Computed values

orthorhombic ScZnAlO4 (Imma, #74)
functional: rigid-ion Morse (force field)
average volume per atom: 11 A^3/atom

diaspore (HAlO2), (010) surface, 4.3 Å thick layer
functional: DFT (PBE)
VBM depth below vacuum: 8.5 eV